First-principles data

* Co2P in Fm-3m, lattice parameters set to Ir2P values: optB86b-vdW (remark: without LO-TO splitting) highest optical phonon frequency at Γ 230 cm-1
* diamond (C), under biaxial strain of +3% in the (001) plane: CHGNet 0.3.0+D3(BJ) (machine-learned potential) (remark: without LO-TO splitting) highest optical phonon frequency at Γ 1090 cm-1; vs expt.: unstrained C (diamond, Fd-3m): highest zone-centre phonon 1332 cm⁻¹ (single crystal, T2g, Raman)
* ZrSnSe4 in P-3m1, lattice parameters set to ZrSnS4 values: rVV10 (remark: without LO-TO splitting) highest optical phonon frequency at Γ 261 cm-1
* ordered Hg0.5Zn0.5Se in P3m1: SevenNet-l3i5 (machine-learned potential) (remark: without LO-TO splitting) highest optical phonon frequency at Γ 186 cm-1
* Ge3SiO8 in Cmmm, +0.5% biaxial strain in the (100) plane: DFT-PBE (remark: without LO-TO splitting) highest optical phonon frequency at Γ 807 cm-1
* ordered AlP0.5As0.25Sb0.25 in R3m: DFT-PBE (remark: without LO-TO splitting) highest optical phonon frequency at Γ 435 cm-1
* HfZrMo2N4 in Pmm2: SevenNet-0 (machine-learned potential) (remark: without LO-TO splitting) highest optical phonon frequency at Γ 588 cm-1
* ordered GaTe0.25Se0.75 in P3m1, uniaxial [11-20] strain of -1.2%: SevenNet-l3i5+D3(BJ) (machine-learned potential) (remark: without LO-TO splitting) highest optical phonon frequency at Γ 275 cm-1
* MgPt2 in Fd-3m, lattice parameters set to NaPt2 values: PET-OMAD-S (machine-learned potential) (remark: without LO-TO splitting) highest optical phonon frequency at Γ 257 cm-1
* ordered Cd0.5Zn0.5Te in P3m1: DFT-r2SCAN (remark: without LO-TO splitting) highest optical phonon frequency at Γ 171 cm-1
* Sr3HfTi2O9 in P4/mmm: MACE-MPA-0 (machine-learned potential) (remark: without LO-TO splitting) highest optical phonon frequency at Γ 804 cm-1
* Ru2Al9 in P21/c: SevenNet-0 (machine-learned potential) (remark: without LO-TO splitting) highest optical phonon frequency at Γ 320 cm-1